With r2SCANh, we obtain for Hf2ZrSe6 (P-3m1, no. 164) a calculated width of the largest electronic gap close to EF of 0.893 eV and a calculated energy separation between the highest filled and lowest empty states of 0.893 eV.

With SevenNet-0 (machine-learned potential), we obtain for the (0001) facet of hexagonal WSi2 (P6422, no. 181) (film thickness 11.1 Å) an E_surf of 1.10 J/m^2.

With PBE, we obtain for the (1 1 0) facet of TiMoRe2 (Fm-3m, no. 225) (film thickness 4.4 Å) (remark: doubtful) a DOS near EF (about ±0.2 eV) of 0.982 states/eV per atom.

With r2SCAN+rVV10, we obtain for the (001) surface of Bi2O3 (P-421c) (11.1 Å film) (remark: doubtful: it includes the strain energy of another functional's geometry) an E_surf of 0.77 J/m^2.